F atom elimination from BFCl upon gas-phase electron capture to leave the BCl⁻ anion
functional: B2GP-PLYP-D3(BJ)//ωB97X-D3(BJ)
remark: not checked against measurements
thermochemical onset at 0 K: 5.54 eV

Ni(CO)2⁻ + C2H4 channel of dissociative attachment to Ni(C2H4)(CO)2 in the gas phase
functional: ωB97M-V//ωB97X-D3(BJ)
remark: not checked against measurements; the double hybrid and the other functionals disagree
thermochemical onset at 0 K: 0.90 eV

gas-phase dissociative electron attachment e⁻ + AlH(NHtBu) → AlH⁻ + NHtBu
functional: CCSD(T)//ωB97X-D3(BJ)
remark: not checked against measurements
thermochemical onset at 0 K: 2.60 eV

reaction InCl2(NH3)(g) + e⁻ → InCl(NH3)⁺(g) + Cl(g) + 2e⁻
functional: r2SCAN-D4//ωB97X-D3(BJ)
remark: not checked against measurements
thermochemical onset at 0 K: 10.50 eV

gas-phase dipolar dissociation e⁻ + Ni(PF3) → Ni⁺ + PF3⁻ + e⁻
functional: ωB97M-V//ωB97X-D3(BJ)
remark: not checked against measurements; unsure, as CCSD(T) disagrees
thermochemical onset at 0 K: 9.01 eV

the gas-phase dissociative ionization e⁻ + BClBr2 → BBr2⁺ + Cl + 2 e⁻
functional: PBE0-D3(BJ)//ωB97X-D3(BJ)
remark: not checked against measurements
thermochemical onset at 0 K: 12.18 eV

dissociation of an isolated AlHCl molecule into AlH and Cl⁻ upon capture of a free electron
functional: ωB97M-V//ωB97X-D3(BJ)
remark: not checked against measurements
thermochemical onset at 0 K: -0.06 eV

gas-phase dissociative electron attachment e⁻ + SeHPh → SeH⁻ + Ph
functional: B2GP-PLYP-D3(BJ)//ωB97X-D3(BJ)
remark: not checked against measurements
thermochemical onset at 0 K: 1.13 eV

gas-phase dissociative ionization e⁻ + Mo(cod)(CO)3 → Mo(cod)(CO)2 + CO⁺ + 2 e⁻, cod: 1,5-cyclooctadiene
functional: B2GP-PLYP-D3(BJ)//ωB97X-D3(BJ)
remark: not checked against measurements
thermochemical onset at 0 K: 16.06 eV

the gas-phase dissociative electron attachment e⁻ + WOBr2 → WOBr⁻ + Br
functional: B2GP-PLYP-D3(BJ)//ωB97X-D3(BJ)
remark: not checked against measurements; a ground state's spin is unsure
thermochemical onset at 0 K: 2.29 eV

gas-phase dissociative ionization e⁻ + RuMeCl → RuCl + CH3⁺ + 2 e⁻
functional: r2SCAN-D4//ωB97X-D3(BJ)
remark: not checked against measurements; a ground state's spin is unsure
thermochemical onset at 0 K: 12.44 eV

gas-phase ion-pair formation e⁻ + TeMeCl → TeCl⁻ + CH3⁺ + e⁻
functional: CCSD(T)//ωB97X-D3(BJ)
remark: not checked against measurements
thermochemical onset at 0 K: 9.69 eV

the gas-phase dissociative ionization e⁻ + ZnCl(O2CH) → ZnCl⁺ + O2CH + 2 e⁻
functional: r2SCAN-D4//ωB97X-D3(BJ)
remark: not checked against measurements
thermochemical onset at 0 K: 13.23 eV

the gas-phase ion-pair formation e⁻ + AlBr3(SMe2) → AlBr2(SMe2)⁺ + Br⁻ + e⁻
functional: CCSD(T)//ωB97X-D3(BJ)
remark: not checked against measurements
thermochemical onset at 0 K: 7.17 eV

the gas-phase dissociative electron attachment e⁻ + n-C3F7I → CF3CFCF2I + F⁻, parent molecule: heptafluoro-1-iodopropane
functional: B2GP-PLYP-D3(BJ)//ωB97X-D3(BJ)
remark: not checked against measurements
thermochemical onset at 0 K: 1.43 eV

gas-phase ion-pair formation e⁻ + 1-C4H8 → C2H5⁺ + C2H3⁻ + e⁻, parent molecule: 1-butene
functional: PBE0-D3(BJ)//ωB97X-D3(BJ)
remark: not checked against measurements
thermochemical onset at 0 K: 11.77 eV

gas-phase dissociative ionization e⁻ + NEt → H2CN + CH3⁺ + 2 e⁻, parent molecule: ethylnitrene
functional: r2SCAN-D4//ωB97X-D3(BJ)
remark: not checked against measurements
thermochemical onset at 0 K: 11.03 eV

gas-phase ion-pair formation e⁻ + AlH2(OMe) → AlH(OMe)⁺ + H⁻ + e⁻
functional: r2SCAN-D4//ωB97X-D3(BJ)
remark: not checked against measurements
thermochemical onset at 0 K: 9.72 eV

reaction WCl3(NH2)(g) + e⁻ → WCl3(g) + NH2⁺(g) + 2e⁻
functional: PBE0-D3(BJ)//ωB97X-D3(BJ)
remark: not checked against measurements
thermochemical onset at 0 K: 14.64 eV

the gas-phase dissociative electron attachment e⁻ + Ru(MeCp)(dmpd) → Ru(dmpd)⁻ + MeCp, dmpd: 2,4-dimethylpentadienyl
functional: B2GP-PLYP-D3(BJ)//ωB97X-D3(BJ)
remark: not checked against measurements
thermochemical onset at 0 K: 5.13 eV

gas-phase EI fragmentation pathway SnCl3Br + e⁻ → SnCl2Br + Cl⁺ + 2e⁻
functional: r2SCAN-D4//ωB97X-D3(BJ)
remark: not checked against measurements
thermochemical onset at 0 K: 16.46 eV

H atom elimination from SiH2(NH2) upon gas-phase electron capture to leave the SiH(NH2)⁻ anion
functional: B2GP-PLYP-D3(BJ)//ωB97X-D3(BJ)
remark: not checked against measurements
thermochemical onset at 0 K: 2.28 eV

the gas-phase dissociative electron attachment e⁻ + PCl5 → PCl4 + Cl⁻
functional: B2GP-PLYP-D3(BJ)//ωB97X-D3(BJ)
remark: not checked against measurements
thermochemical onset at 0 K: -1.24 eV

gas-phase ion-pair formation e⁻ + Me2SO → CH3S(O)CH2⁺ (rearranged) + H⁻ + e⁻, parent molecule: dimethyl sulfoxide
functional: ωB97M-V//ωB97X-D3(BJ)
remark: not checked against measurements
thermochemical onset at 0 K: 10.73 eV

Ru(C2H4)(CO)3⁻ + CO channel of dissociative attachment to Ru(C2H4)(CO)4 in the gas phase
functional: ωB97M-V//ωB97X-D3(BJ)
remark: not checked against measurements
thermochemical onset at 0 K: -0.12 eV

reaction TeOF4(g) + e⁻ → TeOF3⁺(g) + F(g) + 2e⁻
functional: CCSD(T)//ωB97X-D3(BJ)
remark: not checked against measurements; a ground state's spin is unsure
thermochemical onset at 0 K: 14.42 eV

gas-phase dissociative ionization e⁻ + In(C5Me5)Me → InMe + C5Me5⁺ + 2 e⁻
functional: PBE0-D3(BJ)//ωB97X-D3(BJ)
remark: not checked against measurements
thermochemical onset at 0 K: 7.65 eV

F atom elimination from SOF upon gas-phase electron capture to leave the SO⁻ anion
functional: r2SCAN-D4//ωB97X-D3(BJ)
remark: not checked against measurements
thermochemical onset at 0 K: 2.69 eV

the gas-phase dissociative electron attachment e⁻ + SiClBr2I → SiBr2I⁻ + Cl
functional: B2GP-PLYP-D3(BJ)//ωB97X-D3(BJ)
remark: not checked against measurements
thermochemical onset at 0 K: 1.26 eV

the gas-phase ion-pair formation e⁻ + HCS → CS⁺ + H⁻ + e⁻
functional: PBE0-D3(BJ)//ωB97X-D3(BJ)
remark: not checked against measurements
thermochemical onset at 0 K: 13.08 eV

reaction TaH2F2(g) + e⁻ → TaHF2⁺(g) + H(g) + 2e⁻
functional: PBE0-D3(BJ)//ωB97X-D3(BJ)
remark: not checked against measurements
thermochemical onset at 0 K: 11.09 eV

gas-phase dissociative electron attachment e⁻ + SH(OEt) → S(OEt) + H⁻
functional: ωB97M-V//ωB97X-D3(BJ)
remark: not checked against measurements
thermochemical onset at 0 K: 2.49 eV